Computed values

According to r²SCAN, Zn$_2$PbRbCsS$_4$ in Cm has a mean nearest-neighbour (NN) distance of cesium for a coordination number of 14 of 3.784 angstrom and a mean nearest-neighbour (NN) distance of rubidium for a coordination number of 14 of 3.762 angstrom.